Computed values

optB88-vdW//rev-vdW-DF2 predicts that CH3NHCH(ads) → CH3NHC(ads) + H(ads) on the Mo(110) surface (remark: the same calculation in rev-vdW-DF2 missed its lab check) has an activation barrier relative to the adsorbed reactant of 0.37 eV.
RPBE//rev-vdW-DF2 gives formation of cyclo[C(CHCH3)CCHCHCH]* and H* from cyclo[C(CH2CH3)CCHCHCH]* on the Ru(10-15) facet an activation barrier relative to the adsorbed reactant of 0.52 eV.